DFT results

Task: estimate the optB88-vdW//rev-vdW-DF2 result for Al(CH3CH(CH2)CH3)I* decomposition to AlI* and CH3CH(CH2)CH3* on the Al termination of Al3Ta(110) (remark: the same calculation in rev-vdW-DF2 missed its lab check).
Answer: activation barrier relative to the adsorbed reactant 0.68 eV

Task: estimate the RPBE//rev-vdW-DF2 result for the bond scission of adsorbed CH3C(C)CH2 that gives CH3C(C)CH* and H* on ruthenium (10-11).
Answer: activation barrier relative to the adsorbed reactant 0.30 eV

Task: estimate the optB88-vdW//rev-vdW-DF2 result for the reaction cyclo[CCCH2CH2CCCH2CH]* → cyclo[CCCH2CHCCCHCH2]* + H* on Ir(211) (remark: the same calculation in rev-vdW-DF2 missed its lab check).
Answer: activation barrier relative to the adsorbed reactant 0.87 eV

Q: What does rev-vdW-DF2 give for breakdown of CH3C(C)C already adsorbed on rhodium (111) into CH3CC* and adsorbed C (remark: this method missed its lab check)?
A: The activation barrier relative to the adsorbed reactant is 1.07 eV.

Task: estimate the r²SCAN+rVV10//rev-vdW-DF2 result for SiCl2I(a) → SiClI(a) + Cl(a) on the Si-terminated (111) face of TiSi2, Strukturbericht C54 (remark: the same calculation in rev-vdW-DF2 missed its lab check).
Answer: activation barrier relative to the adsorbed reactant 0.28 eV

Q: What does RPBE//rev-vdW-DF2 give for the reaction CH3C(CH2)CH3* → CH3C(CH2)CH2* + H* on Mo(111)?
A: The activation barrier relative to the adsorbed reactant is 0.21 eV and the TS energy vs. gas-phase reactant is 0.07 eV.

Task: estimate the RPBE//rev-vdW-DF2 result for the reaction Ti(NH3)Br3* → Ti(NH2)Br3* + H* on N/Ti-terminated TiN(100).
Answer: activation barrier relative to the adsorbed reactant 0.61 eV

Q: What does optB88-vdW//rev-vdW-DF2 give for SiH2N(CH3)2* → N(CH3)2* + SiH2* on W(110) (remark: the same calculation in rev-vdW-DF2 missed its lab check)?
A: The activation barrier relative to the adsorbed reactant is 0.38 eV.

Task: estimate the RPBE//rev-vdW-DF2 result for the reaction (CH3)3CNH2* → (CH3)3CNH* + H* on Mo/Si-terminated tetragonal MoSi2(110).
Answer: activation barrier relative to the adsorbed reactant 1.59 eV and TS energy vs. gas-phase reactant 1.17 eV

Q: What does optB88-vdW//rev-vdW-DF2 give for the bond scission of adsorbed CH3N(CH3)CH2CHN(CH3)CH3 that gives CH3N(CH3)CH2CN(CH3)CH3* and H* on nickel (111) (remark: the same calculation in rev-vdW-DF2 missed its lab check)?
A: The activation barrier relative to the adsorbed reactant is 0.59 eV.

Task: estimate the RPBE//rev-vdW-DF2 result for SiHF2(a) → SiF2(a) + H(a) on NiSi(111)-Ni/Si.
Answer: activation barrier relative to the adsorbed reactant 0.45 eV

Q: What does RPBE//rev-vdW-DF2 give for the bond scission of adsorbed CH3C(O)CH2O that gives CH3C(CH2)O* and O* on copper (111)?
A: The activation barrier relative to the adsorbed reactant is 1.23 eV.

Q: What does RPBE//rev-vdW-DF2 give for the reaction OH* → H* + O* on Al-terminated RuAl(100)?
A: The activation barrier relative to the adsorbed reactant is 1.03 eV.

Q: What does RPBE//rev-vdW-DF2 give for SiH3(a) → SiH2(a) + H(a) on CoSi2(110)-Co/Si?
A: The activation barrier relative to the adsorbed reactant is 0.19 eV.

Task: estimate the optB88-vdW//rev-vdW-DF2 result for CH3CHCH2_ad → CH3CHCH_ad + H_ad on Al-terminated γ-TiAl (110) (remark: the same calculation in rev-vdW-DF2 missed its lab check).
Answer: activation barrier relative to the adsorbed reactant 0.65 eV and TS energy vs. gas-phase reactant 0.20 eV

Task: estimate the rev-vdW-DF2 result for CH3NH2(a) → CH2NH2(a) + H(a) on CoSi(100)-Co/Si (remark: this method missed its lab check).
Answer: activation barrier relative to the adsorbed reactant 1.06 eV and TS energy vs. gas-phase reactant -0.38 eV

Task: estimate the RPBE//rev-vdW-DF2 result for surface decomposition of SiFI* to SiI* + F* on the Si termination of tetragonal-phase WSi2(112).
Answer: activation barrier relative to the adsorbed reactant 0.76 eV

Task: estimate the rev-vdW-DF2 result for CH2CH(ads) → C2H2(ads) + H(ads) on Si-terminated NbSi2(10-12) (remark: this method missed its lab check; the barrier may be far too high, as the path may not begin at the reactant's lowest pose).
Answer: activation barrier relative to the adsorbed reactant 0.64 eV

Q: What does rev-vdW-DF2 give for Al(C2H5)2Cl* → Al(C2H5)2* + Cl* on the Al-terminated θ-CuAl2(001) surface (remark: this method missed its lab check; the top lies below the separated reactants or products)?
A: The activation barrier relative to the adsorbed reactant is 0.29 eV and the TS energy vs. gas-phase reactant is -1.21 eV.

Task: estimate the r²SCAN+rVV10//rev-vdW-DF2 result for the reaction Mo((CH3)3CN)(NH)* → Mo((CH3)3CNH)N* on Mo/N-terminated β-Mo2N(001) (remark: the same calculation in rev-vdW-DF2 missed its lab check; the program warned about an electronic state).
Answer: activation barrier relative to the adsorbed reactant 2.83 eV